Computed values

YSc$_2$Rh$_3$ [P4/mmm, #123], Au substituting for Rh (13-fold site), 1/12 substitution
functional: HSE06
substitution energy: 0.99 eV

MgIr$_2$In [Fm-3m, #225], Cd substituting for Mg, 1/8 substitution
functional: OFR2
remark: doubtful: it includes the strain energy of another functional's geometry
substitution energy: 1.28 eV

RuIr$_3$Si$_2$ [Pmc2$_1$, #26], Pt substituting for Ir (next to 6 Ir, 2 Ru and 5 Si), 1/12 substitution
functional: r²SCAN
substitution energy: -0.04 eV

AuAg2 [P-62m], Pd substituting for Au (site 1 of 2), 1 in 9
functional: PBEsol
substitution energy: -0.08 eV

Cu3Au-type TaIr$_3$, Rh substituting for Ir, 1/24 substitution
functional: r2SCAN+SOC
substitution energy: 0.08 eV

V$_3$Mo$_3$B$_4$ [C2, #5], Ti substituting for vanadium (6-fold site), 1/9 substitution
functional: r2SCAN+rVV10
substitution energy: -0.34 eV

silver carbonate [P2$_1$/m, #11], Co substituting for C, 1/6 substitution
functional: HSE06
remark: doubtful: it includes the strain energy of another functional's geometry
substitution energy: 3.23 eV

TiO [P-62m], Ag substituting for Ti (3-fold site), 1 in 18
functional: r²SCAN
substitution energy: 5.09 eV

Sc4Sb2AsTe [P2/m], Co substituting for As, 1 in 4
functional: r²SCAN
substitution energy: 4.61 eV

Ta$_3$Sn [Pm-3n, #223], La substituting for Ta, 1/24 substitution
functional: rMS-RPBEl
remark: doubtful: it includes the strain energy of another functional's geometry
substitution energy: 2.24 eV

MgCd2Zn3O6 [Pm], In substituting for Cd (site 1 of 2), 1 in 4
functional: r2SCAN+D4
substitution energy: -0.72 eV

Cd$_3$PCl$_3$ [Pm, #6], Al substituting for Cd (site 2 of 3), 1/12 substitution
functional: r2SCAN+D3(BJ)-ATM
substitution energy: 0.41 eV

Y$_3$ScO [R-3m, #166], C substituting for O, 1/7 substitution
functional: PBEsol
substitution energy: 5.52 eV

Al7P5As2 [R3m], Te substituting for As (site 1 of 2), 1 in 8
functional: optB88-vdW
remark: doubtful: it includes the strain energy of another functional's geometry
substitution energy: 1.34 eV

La$_6$IrP$_2$Se$_3$ [P-1, #2], Cl substituting for Se (site 2 of 2), 1/9 substitution
functional: SG4
substitution energy: 0.34 eV

Nb2Ru2Au [P4/mbm], Ni substituting for Au, 1 in 6
functional: mBEEF
remark: doubtful: it includes the strain energy of another functional's geometry
substitution energy: 0.91 eV

NiAg$_7$ [Fm-3m, #225], Mg substituting for Ag (next to 12 Ag), 1/28 substitution
functional: HSE06
remark: doubtful: it includes the strain energy of another functional's geometry
substitution energy: -0.65 eV

La$_2$Pd$_4$AuSb$_3$ [C222, #21], Cu substituting for Pd (site 2 of 3), 1/12 substitution
functional: r²SCAN
remark: doubtful: it includes the strain energy of another functional's geometry
substitution energy: 0.81 eV

ordered GaP$_{0.75}$Sb$_{0.25}$ [Amm2, #38], Te substituting for Sb, 1/4 substitution
functional: PET-MAD-S 1.6 (machine-learned potential)
substitution energy: -0.27 eV

lanthanum stannate [Fd-3m, #227], Cu substituting for Sn, 1/8 substitution
functional: r²SCAN
substitution energy: 6.09 eV

EuPt4In [F-43m], La substituting for Eu, 1 in 4
functional: r²SCAN
substitution energy: -0.68 eV

Pd$_3$Ge [I4/mcm, #140], Cu substituting for Pd (13-fold site), 1/24 substitution
functional: r²SCAN
substitution energy: 0.47 eV

V3Mo8 [C2/m], Ti substituting for V (site 2 of 2), 1 in 9
functional: SevenNet-0 (machine-learned potential)
substitution energy: -0.39 eV

ThSi2-type YSi2 [I41/amd], Zr substituting for Y, 1 in 10
functional: PBEsol
substitution energy: 0.84 eV